Computed values

Ti2SiAsTe2, neutral Te vacancy (V(Te)) in a sheet, 24-atom host supercell by r2SCAN+rVV10 -> DOS within ~0.4 eV of EF 0.455 states/eV per atom
Sc2Pt8As (P4/mmm), P-on-As substitution (P(As)), 1 of 4 replaced by DFT-PBEsol -> DOS within ~0.4 eV of EF 0.409 states/eV per atom